{"compound": "YbTi2Al20", "space_group": "Fd-3m, no. 227", "method": "DFT-r2SCAN", "formation energy [eV atom⁻¹]": -0.23}
{"compound": "Sr3Cu4Ge4", "space_group": "Immm, no. 71", "method": "DFT-r2SCAN", "formation energy [eV atom⁻¹]": -0.44}
{"compound": "AgPO3", "space_group": "Pnma, no. 62", "method": "DFT-r2SCAN", "formation energy [eV atom⁻¹]": -1.65}
{"compound": "BaTaTeO6", "space_group": "P-31c, no. 163", "method": "DFT-r2SCAN", "formation energy [eV atom⁻¹]": -2.35}
{"compound": "Sr10In2N3", "space_group": "C2/m", "method": "r2SCAN+rVV10", "formation energy [eV atom⁻¹]": -0.58}
{"compound": "Rb3SbCl6", "space_group": "P21/c, no. 14", "method": "r2SCAN+rVV10", "formation energy [eV atom⁻¹]": -1.84}
{"compound": "HfCu2Zn", "space_group": "P63/mmc, no. 194", "method": "DFT-r2SCAN", "formation energy [eV atom⁻¹]": -0.20}
{"compound": "Zr2Fe3Ru", "space_group": "P63/mmc, no. 194", "method": "DFT-r2SCAN", "formation energy [eV atom⁻¹]": -0.26}
{"compound": "PbV2(P2O7)2", "space_group": "P-1, no. 2", "method": "r2SCAN+U", "formation energy [eV atom⁻¹]": -2.48}
{"compound": "Zr4Pt", "space_group": "I4/mmm, no. 139", "method": "DFT-r2SCAN", "formation energy [eV atom⁻¹]": -0.43}
{"compound": "Li2Ca2IrO6", "space_group": "C2/m, no. 12", "method": "DFT-r2SCAN", "formation energy [eV atom⁻¹]": -2.05}
{"compound": "Sr2Pd2Al", "space_group": "Fdd2, no. 43", "method": "DFT-r2SCAN", "formation energy [eV atom⁻¹]": -0.69}
{"compound": "CaMgSi2O6", "space_group": "C2/c, no. 15", "method": "DFT-r2SCAN", "formation energy [eV atom⁻¹]": -3.11, "measured": "formation enthalpy = -3206.2 kJ/mol (diopside, 298 K)"}
{"compound": "C18H18N2O8", "space_group": "P-1, no. 2", "method": "r2SCAN+rVV10", "formation energy [eV atom⁻¹]": -0.42}
{"compound": "Cs2KUS4", "space_group": "P2/m", "method": "r2SCAN+rVV10", "formation energy [eV atom⁻¹]": -1.59}
{"compound": "BaPb2SnBr8", "space_group": "P2/m, no. 10", "method": "r2SCAN+rVV10", "formation energy [eV atom⁻¹]": -1.30}
{"compound": "FeGa2Se4", "space_group": "P-42m, no. 111", "method": "DFT-r2SCAN", "formation energy [eV atom⁻¹]": -0.62}
{"compound": "Ti3CrRh2", "space_group": "P4/mmm, no. 123", "method": "DFT-r2SCAN", "formation energy [eV atom⁻¹]": -0.58}
{"compound": "sodalite-type Mg4P6N12S", "method": "DFT-r2SCAN", "formation energy [eV atom⁻¹]": -1.02}
{"compound": "Cs2U3MoO12", "space_group": "R-3m", "method": "r2SCAN+U", "formation energy [eV atom⁻¹]": -2.87}
{"compound": "AlSiO3(OH)", "space_group": "P21/c", "method": "DFT-r2SCAN", "formation energy [eV atom⁻¹]": -2.66}
{"compound": "Nb4Al", "space_group": "Fmmm, no. 69", "method": "DFT-r2SCAN", "formation energy [eV atom⁻¹]": -0.12}
{"compound": "La2Pd3AuSb4", "space_group": "P-4m2, no. 115", "method": "DFT-r2SCAN", "formation energy [eV atom⁻¹]": -0.88}
{"compound": "ZnCrTiS4", "space_group": "Imma, no. 74", "method": "DFT-r2SCAN", "formation energy [eV atom⁻¹]": -1.23}
{"compound": "PbIn2NpBr8", "space_group": "P2/m, no. 10", "method": "r2SCAN+U", "formation energy [eV atom⁻¹]": -1.17}
{"compound": "La6FeNi2", "space_group": "P21/c", "method": "DFT-r2SCAN", "formation energy [eV atom⁻¹]": -0.01}
{"compound": "Cr4Mn2Al3C3", "space_group": "C2/c, no. 15", "method": "DFT-r2SCAN", "formation energy [eV atom⁻¹]": -0.15}
{"compound": "C12H6O4S2", "space_group": "P21/c, no. 14", "method": "r2SCAN+rVV10", "formation energy [eV atom⁻¹]": -0.08}
{"compound": "Cs2Ce2VSe6", "space_group": "C2/m, no. 12", "method": "r2SCAN+rVV10", "formation energy [eV atom⁻¹]": -1.64}
{"compound": "Sr2AuZn", "space_group": "Amm2", "method": "DFT-r2SCAN", "formation energy [eV atom⁻¹]": -0.52}
{"compound": "Cs3CmSb2O6", "space_group": "P-3m1, no. 164", "method": "DFT-r2SCAN", "formation energy [eV atom⁻¹]": -2.07}
{"compound": "Sc4SbAs2Se", "space_group": "P2/m, no. 10", "method": "DFT-r2SCAN", "formation energy [eV atom⁻¹]": -1.55}